| formula | method | calculated E_gap [eV] | measured |
|---|---|---|---|
| cubic perovskite calcium titanate | HSEsol | 3.41 | CaTiO3 (Pnma): band gap = 3.6 eV (approximate) |